Calculated properties

transition-state theory on rev-vdW-DF2//r2SCAN+rVV10 (no better than guessing on published processes) run on pristine W(110) compared with an amorphous Si3N4 surface carrying 4.3 NH2 and 4.3 NH groups per nm², initial uptake of tricarbonyl(cycloheptatriene)molybdenum after the inhibitor aniline (100 Pa; a layer with a one-molecule gap in each cell wherever it stays), under 10 Pa of precursor (remark: this method missed its lab check on sticking probabilities; first steps on ideal surfaces, not a film's selectivity; one patch of a glass that a learned potential made; the slab has a lower form; this approach missed its lab check on selectivity; uptake on W(110) may be too high) finished: log10 of the uptake rate ratio of W(110) to Si3N4 at 150 °C = 15.4, log10 of the uptake rate ratio of W(110) to Si3N4 at 250 °C = 13.5, log10 of the uptake rate ratio of W(110) to Si3N4 at 350 °C = 12.2